DFT results

Within detailed balance with unit sticking on rev-vdW-DF2, adsorbed Al(C2H5)2F on Al/Co-terminated CoAl(110) (remark: this method missed its lab check on binding energies; some starts fell apart, so it may be short-lived) is found to have a log10 k_des (s⁻¹) at 200 °C of 0.3, a log10 k_des (s⁻¹) at 300 °C of 3.6 and a log10 k_des (s⁻¹) at 400 °C of 5.8.